DFT results

a CrPd₃Cu₃(0001) slab (#176) (6.6 Å film) was studied in hybrid DFT (HSE06) (remark: not the ground state; doubtful: it includes the strain energy of another functional's geometry), where its specific surface energy equals 1.20 J/m².

Within DFT (r2SCAN), the (110) surface of W2Mo13 (P-1) (8.4 Å film) (remark: doubtful: a label or description may not fit the structure that was computed) is found to have a specific surface energy of 3.47 J/m².

Within EAM (force field), a Co₇Ni₂(112̄0) slab (#162) (8.5 Å film) is found to have a specific surface energy of 3.24 J/m².

Within r²SCAN+SOC, a W₂RuPt(100) slab (#139) (3.9 Å film) is found to have a specific surface energy of 3.19 J/m².

Within SevenNet-l3i5+D3(BJ) (machine-learned potential), a Ca₂ZnO₃(110) slab (#36) (11.2 Å film) (remark: doubtful: the cells may differ in a second way, such as a distortion that only some of them made, so their differences needn't come from the stated change) is found to have a specific surface energy of 1.50 J/m².

Within DFT-PBEsol, a MgWRh₂(110) slab (#123) (8.1 Å film) is found to have a specific surface energy of 2.24 J/m².

The (11-20) surface of SrPdNiZn (R3m) (4.3 Å film) was studied in hybrid DFT (HSE06) (remark: doubtful: it includes the strain energy of another functional's geometry), where its specific surface energy equals 0.98 J/m².

Within mBEEF, the (100) surface of LaIrPtSi2 (P4/nmm) (6.3 Å film) (remark: doubtful: it includes the strain energy of another functional's geometry) is found to have a specific surface energy of 1.61 J/m².

Within DFT-PBEsol, the (11-20) surface of ZrInSeS (R3m) (7.2 Å film) is found to have a specific surface energy of 0.69 J/m².

The (100) surface of Na3TaS4 (I-42m) (15.4 Å film) was studied in hybrid DFT (HSE06), where its specific surface energy equals 0.37 J/m².

Within hybrid DFT (HSE06), a MgYSn₂(100) slab (#139) (9.0 Å film) (remark: doubtful: it includes the strain energy of another functional's geometry) is found to have a specific surface energy of 0.70 J/m².

Within DFT (r2SCAN), the (110) surface of Ba2Nb2O7 (C2/m) (6.2 Å film) is found to have a specific surface energy of 0.50 J/m².

Within PET-OMat-S (machine-learned potential), a TaCu₂Al(110) slab (#123) (10.1 Å film) is found to have a specific surface energy of 1.78 J/m².

The (010) surface of IrSn4 (Ccce) (23.0 Å film) was studied in r²SCAN+SOC (remark: doubtful: it includes the strain energy of another functional's geometry), where its specific surface energy equals 0.66 J/m².

Within PET-OMat-S (machine-learned potential), the (001) surface of Nb3N (Pnma) (8.1 Å film) is found to have a specific surface energy of 2.23 J/m².

Within rev-vdW-DF2, the (110) surface of V9Mo2 (C2/m) (4.0 Å film) (remark: doubtful: it includes the strain energy of another functional's geometry) is found to have a specific surface energy of 2.99 J/m².